orthorhombic BiNbO4 (010)/cubic Si (110) interface / r2SCAN+rVV10 / ideal work of separation (W_sep) 1.49 J/m² / closest atomic contact across the interface 1.62 angstrom / interfacial dipole energy -2.79 eV
cubic HfO2 (111) with a tetragonal LuVO4 (100) overlayer / r2SCAN+rVV10 with HSE06 band edges / Ev(LuVO4) - Ev(HfO2) -0.39 eV / Ec(LuVO4) - Ec(HfO2) -1.40 eV
tetragonal ZrGeO4 (112) with a tetragonal HgCdTe2 (100) [zincblende (110)] overlayer / r2SCAN+rVV10 with HSE06 band edges / Ev(HgCdTe2) - Ev(ZrGeO4) 2.97 eV / Ec(HgCdTe2) - Ec(ZrGeO4) -2.42 eV
N_Ge at the Al(001)/Ge(001) interface, incorporated dose: 1.55x10^14 at/cm2 / HSE06 (remark: another sort of site lies lower; an idealized interface; the same calculation in r2SCAN failed its lab check) / electron Schottky barrier height 0.44 eV / Schottky barrier height for holes 0.31 eV
orthorhombic HfSi (001)/rhombohedral Ge4As2Te7 (0001) interface / r2SCAN+rVV10 / closest atomic contact across the interface 2.76 angstrom / interfacial dipole energy -0.57 eV
TiAl3 contact on Si (100) / r2SCAN with HSE06 band edges (remark: this method failed its lab check) / n-type barrier height 0.19 eV / p-type barrier height 0.93 eV
InSe/SnS vdW heterojunction / HSE06 with r2SCAN's spin-orbit shift / calculated band gap of SnS 2.126 eV / calculated band gap of InSe 2.388 eV
trigonal Hf2N2S (0001) with an orthorhombic InBr (111) overlayer / r2SCAN+rVV10 with HSE06 band edges / Ev(InBr) - Ev(Hf2N2S) 0.87 eV / Ec(InBr) - Ec(Hf2N2S) 0.43 eV